DFT results

## tetragonal KLaTi2O6 [I-42m]
r²SCAN+rVV10 results
heat of formation: -3.38 eV per atom

## RuCo5Al6 [P4/mmm]
DFT (PBE) results
unit-cell edge length a: 4.076 Å
unit-cell parameter c: 8.638 Å